Simulation summary

InGa₂P₂As (space group P3m1) by GGA-PBEsol -> mean atomic volume 23 Å³ per atom